a free-standing (112) film of 8 cation layers cut from tetragonal (P42/nmc) HfO2, indexed on a 3.6 × 3.6 × 5.2 Å cell, with 3 × (O replaced by NH) on each face per 36 Å² cell
functional: one-shot HSE06 on r²SCAN+rVV10 orbitals and geometries
remark: not checked against measurements; sensitive to the arrangement of H; the k-mesh can miss a band edge
ionisation energy (mean of both faces): 5.21 eV
electron affinity (mean of both faces): 0.89 eV
calculated band gap (counting any surface states): 4.32 eV

CuAl2 in I4/mcm, #140, phosphorus trapped by the aluminum vacancy
functional: r²SCAN+rVV10 on rescaled r²SCAN geometries
remark: not checked against measurements
log10 of the vacancies per host atom needed to trap half of the P (100 °C): -27.6
log10 of the vacancies per host atom needed to trap half of the P (400 °C): -15.4
log10 of the vacancies per host atom needed to trap half of the P (800 °C): -9.8

amorphous InGaZnO4 of low density (5.53 g/cm³), Ga atom (bonded to 5 O at 1.89 to 2.14 Å), defect-free, quenched sample 3
functional: r2SCAN
remark: such values missed their lab check; a learned potential made the glass
quadrupole coupling C_Q of ⁷¹Ga: 11.8 MHz
field-gradient asymmetry η: 0.62

InGaZnO4 (R3m) doped with antimony to 4.9×10²⁰ atoms/cm³ (4% of the gallium sites), crystalline, Ga and Zn in distinct layers, ordered neutral dopants, lattice constants fixed at pristine r2SCAN values, SOC neglected
functional: TASK on r²SCAN geometries
remark: not checked against measurements
calculated mean energy of the impurity band in the gap (above the valence band edge): 1.96 eV
calculated bottom of the impurity band in the gap (above the valence band edge): 1.83 eV
calculated top of the impurity band in the gap (above the valence band edge): 2.00 eV
filling of the impurity band in the gap: 100 %
share on Sb of the impurity band in the gap: 32 %
share on Sb's neighbors of the impurity band in the gap: 48 %

reaction Ru(tmm)(CO)3* + O* → Ru(tmm)(CO)2* + CO2* on Ru(0001) precovered with 5.0 O per nm², 1.59 nm² cell, tmm: trimethylenemethane
functional: RPBE//rev-vdW-DF2
remark: the clean surface's cell may differ in width; the clean surface's value is doubtful
energy of the transition state less that on the clean surface, both relative to the gas: 1.37 eV

non-crystalline SiO2 carrying 4.1 OH per nm² of surface, surface O atom (bonded to Si, and to Si of the adsorbate; 0.5 Å below the adsorbate-free surface's top heavy atom; one of 2 alike) beside the adsorbed product of the step O-H* + O-Si(SiCl3)Cl2* → (O)2Si(SiCl3)Cl* + HCl (earlier: Si2Cl6 binds at O-H and loses Cl as HCl; SiCl3 = trichlorosilyl), adsorption density 0.69 nm⁻²
functional: r²SCAN ΔSCF on r²SCAN+rVV10 geometries
remark: its lab check passed, but had no case like this; one small patch, and a learned potential made the glass; the surface is metastable, as it has a lower form; the product may have lower forms
core-level O 1s binding energy (from the vacuum level of the adsorbate-free surface, calibrated to one measured line): 538.18 eV
core-level O 1s binding-energy shift (relative to the substrate's own line): -0.03 eV
initial-state part of the O 1s shift (relative to the substrate's own line): 0.17 eV
final-state (screening) part of the O 1s shift (relative to the substrate's own line): -0.20 eV

Si(111) surface with all other surface sites capped by H, reaction SnH4(g) → SnH3* + H* (dissociative adsorption) at two neighbouring top atoms (bare Si and bare Si), 1.15 nm² slab cell
functional: r²SCAN+rVV10
remark: this method missed its lab check on barriers; no saddle was found
activation barrier (from the start of the path): 0.00 eV

monoclinic Ga2O3, point defect Zn_Ga, most stable geometry for each charge state
functional: DD-r²SCAN
remark: not checked against measurements
transition level above valence band (+1/0): 1.31 eV
pressure coefficient of the transition level's height above the valence band (+1/0): -14 meV/GPa
pressure coefficient of the transition level's depth below the conduction band (+1/0): 59 meV/GPa

H2O/Rh(111), clean surface, molecularly adsorbed at 1.01 per nm²
functional: RPBE
remark: the same calculation in r2SCAN+rVV10 missed its lab check
adsorption energy (negative if bound): -0.12 eV

SiMe4 adsorbed on TiN(111), with a full layer of O in the places of the next N, and H on one O in three, molecularly adsorbed at 1.08 per nm²
functional: r²SCAN+rVV10
remark: an idealized termination
shortest nonbonded distance from adsorbate H to surface H: 2.04 Å

B2 RuGa, at the r2SCAN equilibrium geometry
functional: r2SCAN
product ρλ of resistivity and mean free path (constant mean free path): 5.83 ×10⁻¹⁶ Ω m²

a-InGaZnO (In:Ga:Zn = 2:2:1), O atom (bonded to 2 In and 1 Ga; 2.97 Å from the defect) (the lower in coupling of 2 such) at interstitial H (charge -1; as H on metal; nearest metals In at 1.9 Å, In at 2.0 Å, In at 2.8 Å, In at 3.1 Å and In at 3.4 Å)
functional: HSE06 on r²SCAN geometries
remark: such values missed their lab check; a learned potential made the glass; usually not the lowest form at this charge
quadrupole coupling C_Q of ¹⁷O: 4.19 MHz

non-crystalline In-Zn oxide of metal composition In:Zn = 1:1, O atom (bonded to 4 In; 2.72 Å from the defect) at an O vacancy (charge +2; the missing O was bonded to 4 In; nearest metals In at 2.1 Å, In at 2.3 Å, In at 2.3 Å, In at 2.6 Å and Zn at 3.0 Å)
functional: r2SCAN
remark: such values missed their lab check; a learned potential made the glass
quadrupole coupling C_Q of ¹⁷O: 2.12 MHz
field-gradient asymmetry η: 0.57

ZrO2 in P42/nmc, Mg on Zr's site
functional: r²SCAN with HSE06 band edges
remark: a further charge may be stable
highest stable charge: 2 e
lowest stable charge: -2 e

additional vanadium atom in the amorphous SiO2 matrix, charge state +1, E_F at midgap, averaged over the lowest-energy site of each cell
functional: DD-PBE0 on r²SCAN geometries
remark: not checked against measurements; a learned potential made the glass
solution energy (against a free V atom): -3.12 eV

second transition state in the aqueous cleavage of the B-O bond of BF2-OSi(OH)3 (a cluster model of borosilicate glass) by water (helped by H3PO4), 3 further explicit waters, etchant at 1 mol/L, associative path; at this point: 2 H transfers
functional: ωB97M-V/SMD//B3LYP-D4
B-O Wiberg bond order (bond to the leaving group): 0.62
intrinsic atomic orbital charge on the central B: 1.03 e
intrinsic atomic orbital charge on the leaving O: -0.82 e

Si3Ge:Ga (P-4m2, 12.5% of Ge sites, [Ga] = 1.5×10²¹ cm⁻³), chemically ordered alloy, periodic neutral impurities, r2SCAN lattice of the undoped host, spin-orbit coupling neglected
functional: LAK on r²SCAN geometries
remark: not checked against measurements
Fermi level below the valence band edge: 0.400 eV
Fermi level below the conduction band edge: 1.258 eV

HF2⁻-induced rupture of the Si–Br bond of SiH3-Br in aqueous media, explicit solvation by 3 further H2O, 1 mol dm⁻³ etchant, by an associative mechanism
functional: B3LYP-D4/C-PCM
remark: this method missed its lab check; rough, as its top isn't a saddle
Gibbs energy rise at 25 °C (between the two points that set ωB97M-V's barrier): 33.0 kJ/mol

t-phase ZrO2 (P42/nmc) doped with 6.25% Y (cation-site basis) and 3.12% F (anion-site basis), relaxed lattice parameters and positions (zero stress), one Zr30Y2O62F2 SQS, no configurational averaging
functional: r²SCAN+rVV10
effective coordination number of Y: 7.6
mean bond length of Y: 2.288 Å
effective coordination number of Zr: 6.6
mean bond length of Zr: 2.153 Å
effective coordination number of O: 3.3
mean bond length of O: 2.158 Å

5-atom ruthenium cluster on the (111) surface of iridium, minimum-energy configuration found, non-reacted with the surface
functional: r²SCAN+rVV10
remark: this method missed its lab check
binding energy per atom against isolated adatoms (positive if bound): 0.59 eV
energy to detach one atom as an isolated adatom: 0.92 eV
energy per atom relative to the bulk metal: 1.13 eV
binding energy per atom against free atoms (positive if bound): 5.54 eV
energy to split into adsorbed clusters of 3 and 2 atoms: 1.34 eV

the aqueous equilibrium [In(H2O)6]³⁺ + Cl⁻ ⇌ [InCl(H2O)5]²⁺ + H2O
functional: ωB97M-V/SMD//B3LYP-D4 with 12 explicit outer waters
remark: this method missed its lab check; the method's mean absolute error on like measurements is 1.8 log units
log10 of the binding constant at 25 °C: 1.5
standard Gibbs energy of reaction at 25 °C: -8.3 kJ/mol

additional ruthenium atom in the amorphous TiO2 matrix, charge state +3, E_F at midgap, averaged over the lowest-energy site of each cell
functional: DD-PBE0 on r²SCAN geometries
remark: not checked against measurements; a learned potential made the glass
solution energy (against a free Ru atom): -6.43 eV

Ta(HCl)(NH2)Cl2* decomposition to Ta(NH2)Cl2* and HCl* over the N-terminated (10-11) facet of epsilon-TaN
functional: rev-vdW-DF2
remark: a reactant or product has no intact minimum
Ta-Cl distance in the transition state (breaking bond): 3.14 Å
magnitude of the transition state's imaginary frequency (rigid slab): 50 cm-1
net Bader charge on the adsorbate in the transition state: 0.08 e
zero-point correction to the forward barrier: -0.02 eV

4H-SiC, O_i–N_C complex, 4H polytype, charge 0, spin 1/2, on the quasi-cubic site of C, about Cs symmetry, nucleus: N with 4 Si at 1.81 to 1.95 Å, part of the defect, 1.95 Å from the atom with the most spin
functional: HSE06
remark: this charge is never the stable one
isotropic ¹⁴N hyperfine coupling a: 53.0 MHz
axial ¹⁴N hyperfine coupling b (A∥ = a + 2b): 1.63 MHz
quadrupole coupling eQVzz/h of ¹⁴N: -1.61 MHz
field-gradient asymmetry η: 0.49
net spin on the atom (in its Voronoi cell): 0.060 electrons
net s spin on the atom (in its PAW sphere): 0.016 electrons

C11b MoSi2(110)/C11b MoSi2(110) contact with 7 atomic layers of Ta-terminated B1 TaN(111) inserted at the interface, films in order from the bottom, supercell of 3/7/3 surface cells, strained ≤ 3.3% to match, close-packed rows of each film at 19° then 19° to those of the film below
functional: r2SCAN
remark: an idealized interface; a lower structure may exist
interlayer spacing (between the lower MoSi2 and the TaN): 2.33 Å
shortest Si-N distance (between the lower MoSi2 and the TaN): 3.65 Å
shortest Si-Ta distance (between the lower MoSi2 and the TaN): 2.48 Å
shortest Mo-N distance (between the lower MoSi2 and the TaN): 3.73 Å
shortest Mo-Ta distance (between the lower MoSi2 and the TaN): 2.67 Å

dissociation of gaseous Zn(SiCl3)Cl into ZnCl and SiCl3
functional: r²SCAN-D4//ωB97X-D3(BJ)
remark: not checked against measurements
bond dissociation energy at 0 K: 2.88 eV

wurtzite AlN alloyed with Gd at 8.33% of the cation sites, film orientation (0001), +3% biaxial strain, single quasi-random Al44Gd4N48 supercell, lowest unconstrained path located for switching 48 formula units
functional: r2SCAN
remark: not checked against measurements
switching barrier: 59.5 meV per formula unit

β-Si3N4 (0001) slab with 6.0 surface NH2 and 6.0 surface NH per square nanometer, etch step (*N)2(*NH)Si(NH2) + HF(g) → (*N)2(*NH)SiF + NH3(g) (HF replacing NH2, with a neighbouring group of the surface as the proton's relay), lateral cell area of 1.50 nm²
functional: rev-vdW-DF2//r²SCAN+rVV10
remark: not checked against measurements
adsorption energy before reaction (negative if bound): -0.73 eV
reaction energy (from the separated reactants to the separated products): -0.92 eV
reaction energy (from the separated reactants to the adsorbed products, before desorption): -1.28 eV
desorption energy of the gaseous product: 0.36 eV

gaseous Mo(OH)4⁻, quartet, anion of: tetrahydroxomolybdenum
functional: B2GP-PLYP-D3(BJ)//ωB97X-D3(BJ)
remark: a ground state's spin is unsure
electronic energy of the doublet relative to the quartet: 0.15 eV

α-Al2O3 in R-3c, interstitial Au, net spin 0 μB at charge +1 and 1 μB at charge 0, in a metastable form at charge 0
functional: DD-r²SCAN
remark: one charge is never the lowest (negative U); it has rearranged away from the named sites; such values missed their lab check
vertical photoionization energy (electron release from charge 0): 4.02 eV
vertical emission energy if radiative (hole capture at charge 0): 6.13 eV

the gas-phase ligand exchange WCl5 + Si2H6 → WHCl4 + SiH3SiH2Cl
functional: PBE0-D3(BJ)//ωB97X-D3(BJ)
remark: not checked against measurements; strong spin-orbit coupling is left out
activation enthalpy at 298 K (from separated reactants, doublet path): 45.4 kJ/mol

zinc-blende ZnSe in F-43m, interstitial Si
functional: r2SCAN
remark: the spin is unsure; a lower state may be missing
unpaired electrons (charge +2): 0.0
unpaired electrons (charge +1): 1
unpaired electrons (charge 0): 0.0
unpaired electrons (charge -1): 1
local moment on the Si atom (charge +1, in its PAW sphere): 0.16 μB
local moment on the Si atom (charge -1, in its PAW sphere): 0.16 μB